{"compound": "cubic yttrium sesquioxide", "space_group": "Ia-3, #206", "system": "nitrogen atom occupying an oxygen lattice site next to a calcium atom occupying an yttrium lattice site, charge-state-specific ground-state geometry", "method": "HSE06", "remark": "not checked against measurements", "relaxation volume (charge +2, Fermi level at the valence band top) [Å³]": 9.0, "relaxation volume (charge +2, Fermi level at the conduction band bottom) [Å³]": 18.3}
{"compound": "OH-terminated monoclinic HfO2(001) (7.6 bridging OH nm⁻²)", "system": "band of the skeletal bend at Si bonded to three C and O (mixed with the rock of CH3 bonded to Si; one mode per cell) at the reacting site after the step O-H* + SiMe3(NMe2) → O-SiMe3* + HNMe2, lateral cell size 1.1 nm²", "method": "r2SCAN+rVV10", "remark": "the product may have lower forms; less sure, as it couples to atoms that were held", "share of the named motion in the band [%]": 48}
{"compound": "HCOOH* dissociation to COOH* + H* at the (100) surface of iridium", "method": "optB88-vdW//rev-vdW-DF2", "remark": "not checked against measurements", "reaction energy (each species adsorbed separately) [eV]": -0.88}
{"compound": "aqueous oxidation of the Si-Si bond of Si(OH)-Si at a corner of a ten-atom cage cut from silicon and capped with H, as on a (111) face (a cluster model of silicon) by H2O2 with F⁻", "system": "3 extra explicit H2O, preassociated etchant at 1 mol/L, multistep oxidation", "method": "LC-ωPBE-D3(BJ)/SMD//B3LYP-D4", "remark": "this method missed its lab check; the change with temperature is unreliable", "log10 of the Eyring rate per bond in s⁻¹ (80 °C, 1 mol/L of preassociated etchant)": -3.1}
{"compound": "rock salt Al0.75Sc0.25N with Mg on 2.08% of the cation sites and Hf on 2.08% of the cation sites", "system": "stress-free, one quasi-random Al34Sc12HfMgN48 cell", "method": "HSE06 on r2SCAN+rVV10 geometries", "remark": "not checked against measurements", "highest filled level relative to the wurtzite phase's (aligned at the anions) [eV]": 1.01, "lowest empty level relative to the wurtzite phase's (aligned at the anions) [eV]": -0.95}
{"compound": "amorphous SiO2 surface model (OH coverage = 4.1 nm⁻²)", "system": "band of the C-H stretch of CH2 bonded to C and N (the 2nd highest in wavenumber of 3 such; one mode per cell) at the reacting site after the step O-H* + SiMe3(NC4H8) → O-SiMe2(NC4H8)* + CH4, lateral cell size 1.5 nm²", "method": "rev-vdW-DF2", "remark": "not checked against measurements; one small patch, and a learned potential made the glass; the product may have lower forms", "infrared intensity (per cell, field normal to the surface) [km/mol]": 3.7}
{"compound": "adsorbed Cl atom on the Si-terminated (011) surface of PtSi (cell axes b < a < c) carrying 15.8 preadsorbed Si per nm²", "system": "simulation cell of 1.58 nm² in the surface plane", "method": "rev-vdW-DF2", "remark": "the surface itself rearranges; the layer rearranges into a lower form than its reference; the search may have missed a lower arrangement of the layer", "net Bader charge on the adsorbate [e]": -0.74, "work function change on adsorption [eV]": 0.21, "highest harmonic wavenumber of the adsorbate [cm-1]": 331}
{"compound": "Si(110) surface with all other surface sites capped by H", "system": "reaction F* + H* → HF(g) (recombinative desorption) at two top atoms that face each other across a trough (Si-F and Ge-H), 1.25 nm² slab cell", "method": "HSE06-D3(BJ)//r2SCAN+rVV10 with a CCSD(T) cluster correction", "remark": "not checked against measurements", "reaction energy (to the adsorbed products, before desorption) [eV]": 3.00}
{"compound": "amorphous InGaZnO4 surface model (OH coverage = 6.9 nm⁻²)", "system": "band of the antisymmetric deformation of SiH3 bonded to O (mixed with the umbrella of SiH3 bonded to O; Si-O stretch of O bonded to Ga and Si; the higher in wavenumber of 2 such; one mode per cell) at the reacting site before the step O-SiH3* + H2O → O-SiH2(OH)* + H2 (earlier: SiH3(NiPr2) binds at O-H and loses NiPr2 as HNiPr2), lateral cell size 1.2 nm²", "method": "rev-vdW-DF2", "remark": "such values missed their lab check in r2SCAN+rVV10; one small patch, and a learned potential made the glass", "harmonic wavenumber [cm-1]": 951}
{"compound": "Al-Sb hydrolysis step in acidic wet etching of AlSb (modeled by the AlCl2(H2O)-SbH2 cluster) with aqueous H3O⁺", "system": "hydrolytic pathway, 1 M etchant, 3 added explicit waters", "method": "LC-ωPBE-D3(BJ)/SMD//B3LYP-D4", "remark": "this method missed its lab check; the change with temperature is unreliable; the metal has fewer neighbors than in many solids, so may react far more easily than its film; the metal may hold too few waters; ωB97M-V's barriers on metals are below measured ones", "log10 of the Eyring rate per bond in s⁻¹ (80 °C, 1 mol/L of etchant)": 5.9, "log10 of the Eyring rate per bond in s⁻¹ (160 °C, 1 mol/L of etchant)": 5.4}
{"compound": "unmodified rhodium (111)", "system": "ordered monolayer of the alkyne C12H5F17 (R-C≡CH → RCC* + ½ H2, R = 1H,1H,2H,2H-perfluorodecyl), areal density 2.3 nm⁻², 1-molecule supercell", "method": "r2SCAN+rVV10 on rev-vdW-DF2 geometries", "remark": "not checked against measurements", "reaction energy per molecule (from the uncoated surface and the gas, negative if favourable) [eV]": -3.10, "work function of the uncoated surface [eV]": 5.24}
{"compound": "Mo(110) (clean surface)", "system": "surface Mo atom (bonded to 10 Mo, and to Mo of the adsorbate; 0.1 Å above the adsorbate-free surface's top heavy atom) beside intact adsorbed Mo(C6H6)2, coverage 0.89 × 10¹⁴ cm⁻²", "method": "r2SCAN ΔSCF on r2SCAN+rVV10 geometries", "remark": "its lab check passed, but had no case like this; partly dissociated, with a bond stretched by over 18%", "core-level Mo 3d5/2 binding energy (from the Fermi level, calibrated to one measured line) [eV]": 227.71, "core-level Mo 3d5/2 binding-energy shift (relative to the substrate's own line) [eV]": -0.18, "initial-state part of the Mo 3d5/2 shift (relative to the substrate's own line) [eV]": -0.15, "final-state (screening) part of the Mo 3d5/2 shift (relative to the substrate's own line) [eV]": -0.03}
{"compound": "elementary step SiH3CH3* → CH3* + SiH3* on the Ni/Si termination of NiSi(111) in the presence of 2.6 preadsorbed Si atoms/nm²", "system": "simulation cell of 1.16 nm² in the surface plane", "method": "rev-vdW-DF2", "C-Si distance in the transition state (breaking bond) [Å]": 2.29, "magnitude of the transition state's imaginary frequency (rigid slab) [cm-1]": 236, "net Bader charge on the adsorbate in the transition state [e]": -0.31, "zero-point correction to the forward barrier [eV]": -0.05}
{"compound": "ZrSi2 (zirconium disilicide)", "space_group": "Cmcm, #63", "system": "C49 phase (c < a < b setting), uniaxial tension along [001], lateral stresses relaxed", "method": "r2SCAN", "remark": "this method missed its lab check; in r2SCAN an instability sets in before the peak", "ideal tensile strength (first peak of the true stress) [GPa]": 28.4, "ratio of the ideal strength to the Young's modulus": 0.111}
{"compound": "aqueous oxidation of the Si-Si bond of SiH2(NH2)-SiH3 (a cluster model of silicon-rich nitride) by HO2⁻", "system": "1 M etchant, +3 explicit H2O, multi-step oxidation", "method": "ωB97M-V/SMD//B3LYP-D4", "remark": "this method missed its lab check; probably overstates the barrier, as another protonated group would leave first", "Gibbs energy barrier at 25 °C (largest rise from the reactants or any minimum reached first, even off the path) [kJ/mol]": 48.3, "log10 of the Eyring rate per bond in s⁻¹ (25 °C, 1 mol/L of etchant)": 4.3}
{"compound": "diamond cubic elemental silicon", "space_group": "Fd-3m, #227", "system": "silicon self-interstitial next to a bismuth substitutional, spin magnetic moments of 1 and 0 μB in charge states +2 and +1, respectively, metastable in charge state +1", "method": "r2SCAN", "remark": "one charge is never the lowest (negative U); it has rearranged away from the named sites; the pair isn't bound at some charges; this method missed its lab check", "transition level above valence band (+2/+1) [eV]": 0.19, "transition level below conduction band (+2/+1) [eV]": 0.59}